First-principles data

RbOs2O6 (Fd-3m) | r²SCAN | spin moment of Os 0.70 μB
beta-pyrochlore CsOs2O6 | r2SCAN+D4 | spin moment of Os 0.65 μB